DFT results

amorphous Ga-Zn oxide (Ga:Zn = 1:2), Zn atom (bonded to 4 O; 3.97 Å from the defect) at an O vacancy holding one H (charge -1; as H on metal; the missing O was bonded to 1 Ga and 2 Zn; nearest metals Zn at 1.4 Å, Ga at 1.6 Å, Zn at 2.3 Å, Zn at 3.2 Å and Zn at 3.3 Å)
functional: LAK on r²SCAN geometries
remark: such values missed their lab check; a learned potential made the glass; metals trap two of the electrons, and in HSE06 such forms are almost never as stable as charge +1
C_Q(⁶⁷Zn): 21.7 MHz